First-principles data

Within optB88-vdW//rev-vdW-DF2, O2 on Rh(211) with 16.9 preadsorbed O atoms per nm² (supercell area of 1.07 nm²) (remark: the same calculation in rev-vdW-DF2 missed its lab check on clean surfaces; the surface itself rearranges; the layer rearranges into a higher form than its reference, and a lower one may exist; the layer has a lower arrangement that the search missed; may include a further rebuilding of the surface; the layer is metastable) is found to have an adsorption energy (negative values indicate binding) of -1.87 eV.
Within RPBE//rev-vdW-DF2, SiH2I2/Cu(111) (remark: the same calculation in rev-vdW-DF2 missed its lab check; an adsorbate has partly split; some starts fell apart, so it may be short-lived) is found to have an adsorption energy (negative values indicate binding) of -0.70 eV and a formation energy referenced to gas-phase HI, SiH4 and H2 of -1.93 eV.
SiMe4 adsorbed on bare Cu2O(111) (coverage 0.81 per nm², intact) was studied in HSE06-D3//r2SCAN+rVV10 (remark: not checked against measurements), where its E_ads (negative for stable adsorption) equals -1.01 eV.
Within RPBE-D3//r2SCAN+rVV10, acetic acid adsorbed on Si(100)-(2×1), with one Cl on each dimer atom (coverage 0.85 per nm², intact) (remark: not checked against measurements) is found to have an E_ads (negative for stable adsorption) of -0.09 eV.
CH3CHO adsorbed on Mo(110) was studied in optB88-vdW//rev-vdW-DF2 (remark: the same calculation in rev-vdW-DF2 missed its lab check), where its adsorption energy (negative values indicate binding) equals -2.10 eV and its formation energy referenced to gas-phase CH4, H2O and H2 equals 0.39 eV.
SiH3(NMe2) adsorbed on bare Al(111) (non-dissociative adsorption, θ = 0.91 nm⁻²) was studied in rev-vdW-DF2 (remark: the same calculation in r2SCAN+rVV10 missed its lab check), where its E_ads (negative for stable adsorption) equals -0.68 eV.
SiH2Cl2 adsorbed on Ni/Si-terminated NiSi(111) precovered with 0.6 iPr-dad per nm² (1.54 nm² cell, iPr-dad: 1,4-diisopropyl-1,4-diazabutadiene) was studied in RPBE//rev-vdW-DF2 (remark: the same calculation in rev-vdW-DF2 missed its lab check on clean surfaces), where its adsorption energy (negative values indicate binding) equals 0.12 eV.
Within RPA+rSE@PBEsol//r2SCAN+rVV10, AlMe3 adsorbed on GaN(0001), with NH2 on three in four of the top Ga atoms and NH3 on the rest (coverage 0.95 per nm², intact) (remark: not checked against measurements; the slab has an unscreened polarization field; counts from the monomer, though the vapour can be largely dimers) is found to have an E_ads (negative for stable adsorption) of -1.04 eV.
MeSH adsorbed on amorphous HfO2 with 6.7 OH per nm² (non-dissociative adsorption, θ = 0.84 nm⁻²) was studied in HSE06-D3//r2SCAN+rVV10 (remark: not checked against measurements; one small patch, and a learned potential made the glass), where its E_ads (negative for stable adsorption) equals -0.95 eV.
W(CO)6 on Si0.5Ge0.5(100) with Si–OH and Ge–H on every dimer, arranged on alternate sides of the row (non-dissociative adsorption, θ = 0.82 nm⁻²) was studied in RPBE-D3//r2SCAN+rVV10 (remark: not checked against measurements; one random arrangement of the alloy), where its E_ads (negative for stable adsorption) equals -0.56 eV.
SiI2 adsorbate on the silicon-terminated (111) face of TiSi2 in the C54 structure was studied in optB88-vdW//rev-vdW-DF2 (remark: the same calculation in rev-vdW-DF2 missed its lab check; some starts fell apart, so it may be short-lived), where its adsorption energy (negative values indicate binding) equals -2.17 eV and its formation energy referenced to gas-phase HI, SiH4 and H2 equals -2.30 eV.
Within ωB97M-V//r2SCAN+rVV10, BCl3 adsorbed on α-cristobalite SiO2(101) with 4.9 F per nm² (coverage 0.61 per nm², intact) (remark: not checked against measurements) is found to have an E_ads (negative for stable adsorption) of -0.36 eV.
Within RPBE-D3//r2SCAN+rVV10, AlCl3 adsorbate on non-crystalline Al2O3 with an areal density of 7.2 OH groups per nm² (non-dissociative adsorption, θ = 0.90 nm⁻²) (remark: not checked against measurements; one small patch, and a learned potential made the glass; counts from the monomer, though the vapour can be largely dimers; the surface is metastable, as it has a lower form; a bond of the surface opens) is found to have an E_ads (negative for stable adsorption) of -2.32 eV.
MoO2Cl2 adsorbed on fluorinated monoclinic ZrO2(-111), with 18.0 F per nm² (coverage 0.75 per nm², intact) was studied in rev-vdW-DF2//r2SCAN+rVV10 (remark: not checked against measurements; the surface is metastable, as it has a lower form; a bond of the surface opens), where its E_ads (negative for stable adsorption) equals -0.78 eV.
SiI4 over a complete fcc-hollow H adlayer on Ru(0001) (non-dissociative adsorption, θ = 0.99 nm⁻²) was studied in vdW-DF2 (remark: not checked against measurements; at best metastable, as a reacted form is lower in r2SCAN+rVV10), where its E_ads (negative for stable adsorption) equals -0.54 eV.
Within RPBE//rev-vdW-DF2, Si3H8* on Si-terminated NbSi2(10-12) (remark: the same calculation in rev-vdW-DF2 missed its lab check; some starts fell apart, so it may be short-lived) is found to have an adsorption energy (negative values indicate binding) of -0.16 eV and a formation energy w.r.t. SiH4(g) + H2(g) of 0.04 eV.
SiMe3(OMe) adsorbed on W(110), with half a layer of O in threefold hollows (2×1) (non-dissociative adsorption, θ = 0.88 nm⁻²) was studied in r2SCAN+rVV10 (remark: not checked against measurements; at best metastable, as a reacted form is lower in r2SCAN+rVV10), where its E_ads (negative for stable adsorption) equals -0.85 eV.
Within ωB97M-V//r2SCAN+rVV10, ZrCl4 adsorbed on a free monolayer of WSe2 (coverage 0.66 per nm², intact) (remark: not checked against measurements) is found to have an E_ads (negative for stable adsorption) of -0.57 eV.
Within r2SCAN+rVV10//rev-vdW-DF2, Al(acac)(CH3)2 adsorbed on Co(0001) (acac: acetylacetonate) (remark: the same calculation in rev-vdW-DF2 missed its lab check) is found to have an adsorption energy (negative values indicate binding) of -1.51 eV and an E_f (vs. Al(s), CH4(g), H2O(g), H2(g)) of 3.86 eV.
Within optB88-vdW//rev-vdW-DF2, HMe-amd adsorbed on Al-terminated θ-CuAl2(001) (HMe-amd: N,N'-dimethylacetamidine) (remark: the same calculation in rev-vdW-DF2 missed its lab check) is found to have an adsorption energy (negative values indicate binding) of -2.24 eV and a formation energy referenced to gas-phase CH4, NH3 and H2 of 2.25 eV.
Within HSE06-D3//r2SCAN+rVV10, SiH3(NiPr2) adsorbed on bare β-Ga2O3(010) (coverage 0.73 per nm², intact) (remark: not checked against measurements; partly dissociated, with a bond stretched by over 18%; the surface is metastable, as it has a lower form; at best metastable, as a reacted form is lower in r2SCAN+rVV10) is found to have an E_ads (negative for stable adsorption) of -1.89 eV.
HBr on mono-Cl-terminated Ge(100)-(2×1), both dimer atoms carrying one Cl each (non-dissociative adsorption, θ = 0.78 nm⁻²) was studied in HSE06-D3//r2SCAN+rVV10 (remark: not checked against measurements), where its E_ads (negative for stable adsorption) equals -0.19 eV.
Within ωB97M-V//r2SCAN+rVV10, dicobalt hexacarbonyl tert-butylacetylene adsorbed on bare bixbyite In2O3(111) (non-dissociative adsorption, θ = 0.56 nm⁻²) (remark: not checked against measurements; at best metastable, as a reacted form is lower in r2SCAN+rVV10; a bond of the surface opens) is found to have an E_ads (negative for stable adsorption) of -1.76 eV.
EtSH adsorbed on bare AlN(10-10) (coverage 1.08 per nm², intact) was studied in HSE06-D3//r2SCAN+rVV10 (remark: not checked against measurements; at best metastable, as a reacted form is lower in r2SCAN+rVV10), where its E_ads (negative for stable adsorption) equals -1.55 eV.